Calculated properties

formula  case  theory  Zr–O(leaving group) distance [Å]  modulus of the imaginary frequency ω<sub>i</sub> [cm-1]
the third transition state in the aqueous cleavage of the Zr-O bond of Zr(OH)3-OZr(OH)3 (a cluster model of ZrO2) by HF2⁻  no further explicit waters, etchant at 1 mol/L, a path on which the metal first binds the new group; at this point: H transfer  B3LYP-D4/C-PCM  2.329  1207
transition state for hydrolysis of the Zr-O bond of the Zr(OH)<sub>3</sub>-OZr(OH)<sub>3</sub> cluster model of ZrO<sub>2</sub> in water  3 further explicit waters, in pure water, hydrolysis; at this point: Zr-O breaks  B3LYP-D4/C-PCM  2.759  56